Simulation summary

antiperovskite GaNi3C / DFT (r2SCAN) / K0 216 GPa
Nb2Se (P4/nmm), +2% biaxial strain in the (001) plane / r2SCAN+D3(BJ) / density of electronic states g(E) within roughly 0.2 eV on either side of the Fermi level 0.560 states/eV per atom / energy difference ΔE with respect to the unstrained lattice 15.86 meV atom⁻¹ / mean biaxial stress (tension positive) 6.627 GPa
NiRhTa4 (I422, no. 97), at the lattice parameters of Ta4RhSn / DFT (LDA) / density of electronic states g(E) within roughly 0.2 eV on either side of the Fermi level 0.962 states/eV per atom
HgNb4C2As (P-6m2, no. 187) / BEEF-vdW / theoretical E_gap 0.0 eV
GaCuTiMg (Pmmm, no. 47) / DFT-PBEsol / speed of sound (shear waves, polycrystal) 2.796 km s⁻¹ / θD^el 375.5 K
Ce2GeCl2 (P-3m1, no. 164), pressurized to 8 GPa / MS1 / net spin moment 0.4 μB per atom
VRbN2 (Fd-3m, no. 227) / hybrid DFT (HSE06) / average volume per atom 17 A^3/atom
InLaCa2S4 (P2/m, no. 10), under biaxial strain of -1.2% in the (001) plane / hybrid DFT (HSE06) / theoretical E_gap 0.4 eV